PBE0 gives Cd3Zn13O16 (Pmm2) a computed least direct gap of 2.53 eV, a density of 5.93 g/cm³ and an energy above competing phases of 30 meV/atom.
r2SCAN predicts that ZnAl2GeN4 (I-42m) has a density of 4.74 g/cm³, an energy above competing phases of 9 meV/atom and a cohesive energy of 4.94 eV/atom.
RPBE against the same structure relaxed again gives SiO2 (R-3c) (compare: structure) an energy in RPBE above the lower structure in its try's report of 78 meV per atom.
r2SCAN predicts that scandium aluminate (ScAlO3) (R3c) has a net moment of 0.0 μB/atom.
r2SCAN predicts that antiperovskite Sc3InN(110) surface has a work function of 2.8 eV.
r2SCAN+rVV10 predicts that Cs7NaPb8 (Pa-3) has a shear modulus of 5 GPa and a Young's modulus of 13 GPa.
r2SCAN+rVV10 predicts that InMo3Tc3Se8 (R3) has a density of 7.06 g/cm³, an energy above competing phases of 12 meV/atom and a cohesive energy of 4.77 eV/atom.
phonons alone in r2SCAN, at 300 K predicts that Ti3MoC4 (R-3m) (spin-orbit: if heavy) has a phonon-limited resistivity at 300 K of 50.29 μΩ cm and a mean free path of electrons at 300 K in r2SCAN, with any correction for spin-orbit coupling of 12.7 nm.
r2SCAN gives cubic spinel zinc indate(311) surface (remark: may be polar) a surface energy of 1.3 J/m2.
Boltzmann equation in PET-MAD, on a structure that the potential relaxed and DFT didn't gives indium(III) bromide (InBr3) (P-3) (temperature: 300) a mean lattice thermal conductivity at 300 K by the Boltzmann equation in a learned potential of 0.66 W/(m K), a lattice thermal conductivity in its best direction at 300 K by the Boltzmann equation in a learned potential of 0.74 W/(m K), a lattice thermal conductivity in its worst direction at 300 K by the Boltzmann equation in a learned potential of 0.62 W/(m K), a ratio of the best direction's lattice thermal conductivity to the worst's at 300 K by the Boltzmann equation in a learned potential of 1.20, a mean lattice thermal conductivity with one isotope of each element at 300 K by the Boltzmann equation in a learned potential of 0.66 W/(m K) and a mean width of the phonons, as a share of their frequency, at 300 K by the Boltzmann equation in a learned potential of 4.95 %.
r2SCAN+U with the gap of HSE06, with independent particles predicts that Li4CuNb5O10 (P-6m2) has a film's extinction coefficient k at 365 nm of 0.80 and a film's refractive index n at 365 nm of 3.43.
r2SCAN+U gives Na2AgCu3O6 (C2/m) a density of 5.28 g/cm³ and an energy above competing phases of 29 meV/atom.
HSE06 gives PtSi2O5 (Pnma) a volume of 16 Å³/atom.
HSE06 gives TlBaLaSc2Se2S4 (Cc) a computed band gap of 2.2 eV.
HSE06 predicts that Sr2AlVO6 (Fm-3m) has a computed least direct gap of 2.69 eV and a computed band gap with spin-orbit coupling of 2.58 eV.
G₀W₀@r2SCAN gives AuZn2 (I4/mmm) a lifetime of electrons at 2 eV by G0W0 of 18.3 fs, an inelastic mean free path of electrons at 2 eV by G0W0 of 20.5 nm, an inelastic mean free path of electrons at 5 eV by G0W0 of 5.8 nm, a lifetime of holes at 2 eV by G0W0 of 12.0 fs and an inelastic mean free path of holes at 2 eV by G0W0 of 14.3 nm.